Within PET-MAD (a learned potential), oxygen diffusion via O–Si⁴⁺–O around site 133 of amorphous SiO<sub>2</sub> model A (Si–O–Si bond angles of 171° and 137°) is found to have a site energy difference (final site minus initial site) of 0.177 eV and a migration barrier height ΔE<sub>m</sub> of 2.02 eV.
Within PET-MAD (a learned potential), Zn hopping along Si⁰-Si²⁺-O at a Si(001)/SiO2 interface, model A (entry 10: Si-Si 2.37 Å, Si-O-Si 138°) is found to have a site energy difference (final site minus initial site) of 0.491 eV and a migration barrier height ΔE<sub>m</sub> of 1.06 eV.
Within PET-MAD (a learned potential), the S hop along Si2+–O–Si4+ (Si(001)/SiO<sub>2</sub> interface, model B, crossing 20, θ(Si–O–Si) = 149°, ε = +6.0%) is found to have a site energy difference (final site minus initial site) of 0.258 eV and a migration barrier height ΔE<sub>m</sub> of 1.24 eV.
Within r2SCAN (CP2K, relaxed, mesh: 1), Al hopping along Si¹⁺-Si³⁺-O at a rough Si(001)/SiO2 interface (entry 16: Si-Si 2.34 Å, Si-O-Si 138°) with charge +2 is found to have a site energy difference (final site minus initial site) of -0.578 eV and a migration barrier height ΔE<sub>m</sub> of 1.83 eV.
Within PET-MAD (a learned potential), B hopping along Si³⁺-O-Ge(for Si⁴⁺) at a rough Si(001)/SiO2 interface (across 28: Si-O-Si 163°) at +0.4% strain is found to have a site energy difference (final site minus initial site) of -0.846 eV and a migration barrier height ΔE<sub>m</sub> of 1.38 eV.
Within HSE06 (VASP, on relaxed structures), beryllium diffusion via Si⁰–Si²⁺–O at the +2.0% strained Si(001)/SiO<sub>2</sub> interface (model A, entry 12, d(Si–Si) = 2.33 Å, ∠Si–O–Si = 138°) is found to have a site energy difference (final site minus initial site) of -1.71 eV and a migration barrier height ΔE<sub>m</sub> of 0.404 eV.
Be hopping along O-Ge(for Si⁴⁺)-O at a Si(110)/SiO2 interface, model B (around 8: Si-O-Si 129° and 139°) at +1.9% strain was studied in r2SCAN (CP2K, relaxed), where its site energy difference (final site minus initial site) equals 0.053 eV and its migration barrier height ΔE<sub>m</sub> equals 0.937 eV.
Within HSE06, carbon diffusing via Si⁰–Si³⁺–O at the SiO<sub>2</sub>/Si(110) interface (model A, entry 62, Si–Si bond length 2.34 Å, Si–O–Si bond angle 150°) is found to have a site energy difference (final site minus initial site) of 4.00 eV and a migration barrier height ΔE<sub>m</sub> of 4.24 eV.
B diffusion via the O-Si⁴⁺-O pathway in amorphous SiO<sub>2</sub> (model D, site 18, Si-O-Si bond angles of 116° and 148°) was studied in PET-MAD (a learned potential), where its site energy difference (final site minus initial site) equals 1.22 eV and its migration barrier height ΔE<sub>m</sub> equals 2.35 eV.
Within PET-MAD (a learned potential), S hopping along Si⁰-Si¹⁺-PH(for O) at a Si(111)/SiO2 interface, model E (entry 21: Si-Si 2.38 Å, Si-O-Si 127°) is found to have a site energy difference (final site minus initial site) of 0.547 eV and a migration barrier height ΔE<sub>m</sub> of 1.95 eV.
Within PET-MAD (a learned potential), nitrogen moving along a 152° Si³⁺–O–Si³⁺ bridge (no. 36) at the interface between (111)-oriented silicon and SiO<sub>2</sub> (model A) is found to have a site energy difference (final site minus initial site) of 0.103 eV and a migration barrier height ΔE<sub>m</sub> of 0.463 eV.
Te hopping along Si³⁺-O-Si³⁺ at a Si(110)/SiO2 interface, model C (across 24: Si-O-Si 141°) at -0.1% strain was studied in PET-MAD (a learned potential), where its site energy difference (final site minus initial site) equals 0.256 eV and its migration barrier height ΔE<sub>m</sub> equals 0.419 eV.
O hopping along O-Si⁴⁺-CH2(for O) in amorphous SiO2, model A (around 79: Si-O-Si 137° and 138°) was studied in PET-MAD (a learned potential), where its site energy difference (final site minus initial site) equals -3.89 eV and its migration barrier height ΔE<sub>m</sub> equals 1.38 eV.
Within PET-MAD (a learned potential), Ga hopping along Ge(for Si²⁺)-O-Si²⁺ at a Si(001)/SiO2 interface, model B (across 13: Si-O-Si 143°) is found to have a site energy difference (final site minus initial site) of 0.837 eV and a migration barrier height ΔE<sub>m</sub> of 1.11 eV.
Within PET-MAD (a learned potential), the silicon atom jump along the Si⁰–Si³⁺–O pathway in model D of the Si(110)–SiO<sub>2</sub> interface (entry 1, with Si–Si length 2.29 Å and Si–O–Si bond angle 115°) is found to have a site energy difference (final site minus initial site) of -0.0293 eV and a migration barrier height ΔE<sub>m</sub> of 0.28 eV.
Within r2SCAN (CP2K, on a learned potential's structure), H hopping along Si³⁺-Si³⁺-CH2(for O) at a Si(110)/SiO2 interface, model H (entry 10: Si-Si 2.32 Å, Si-O-Si 122°) is found to have a site energy difference (final site minus initial site) of 0.165 eV and a migration barrier height ΔE<sub>m</sub> of 1.68 eV.
Within HSE06 (CP2K, on a learned potential's structure), Li hopping along Si⁰-Si²⁺-O at a Si(001)/SiO2 interface, model A (entry 20: Si-Si 2.36 Å, Si-O-Si 139°) at +8.0% strain with charge +1 is found to have a site energy difference (final site minus initial site) of -0.740 eV and a migration barrier height ΔE<sub>m</sub> of 0.0904 eV.
P diffusion via the Ge–O–Si⁴⁺ path at a +6.8%-strained Si(110)/SiO<sub>2</sub> interface (model A, Ge on a Si³⁺ site, across site 19, ∠Si–O–Si = 143°) was studied in PET-MAD (a learned potential), where its site energy difference (final site minus initial site) equals 0.906 eV and its migration barrier height ΔE<sub>m</sub> equals 1.65 eV.
Within PET-MAD (a learned potential), germanium diffusion via Si⁰–Si²⁺–O at the +2.0% strained Si(001)/SiO<sub>2</sub> interface (model A, entry 3, d(Si–Si) = 2.40 Å, ∠Si–O–Si = 126°) is found to have a site energy difference (final site minus initial site) of -0.237 eV and a migration barrier height ΔE<sub>m</sub> of 0.681 eV.
the oxygen hop along Si⁰–Si²⁺–O, with Sn substituted for Si⁰ and CH<sub>2</sub> for the bridging O, in model A of the Si(001)/SiO<sub>2</sub> interface (entry 9, Si–Si distance of 2.36 Å and Si–O–Si bond angle of 138°) was studied in PET-MAD (a learned potential), where its site energy difference (final site minus initial site) equals 0.745 eV and its migration barrier height ΔE<sub>m</sub> equals 3.18 eV.
Within HSE06, Sb hopping along Si⁰-Si¹⁺-O at a Si(111)/SiO2 interface, model A (entry 40: Si-Si 2.33 Å, Si-O-Si 140°) at +4.2% strain (remark: the structure didn't stay intact) is found to have a site energy difference (final site minus initial site) of 0.767 eV and a migration barrier height ΔE<sub>m</sub> of 1.58 eV.
Within PET-MAD (a learned potential), the As jump along Si(0)-Si(2+)-O in SiO<sub>2</sub>/Si(110) interface model A (entry 40, Si-Si bond length 2.33 Å, Si-O-Si bond angle 145°) with an applied strain of +2.1% and a net charge of +1 is found to have a site energy difference (final site minus initial site) of 0.832 eV and a migration barrier height ΔE<sub>m</sub> of 1.89 eV.
B migration along Si²⁺-N-Ge (N substituting for O and Ge for Si⁴⁺) at the Si(001)/SiO<sub>2</sub> interface under +7.5% strain (model B, across site 26, Si-O-Si angle 153°) was studied in HSE06 (CP2K, on relaxed structures), where its site energy difference (final site minus initial site) equals -0.376 eV and its migration barrier height ΔE<sub>m</sub> equals 2.04 eV.
B hopping along Si²⁺-N(for O)-Si⁴⁺ at a Si(001)/SiO2 interface, model A (across 21: Si-O-Si 148°) at +7.8% strain was studied in PET-MAD (a learned potential), where its site energy difference (final site minus initial site) equals 0.434 eV and its migration barrier height ΔE<sub>m</sub> equals 2.34 eV.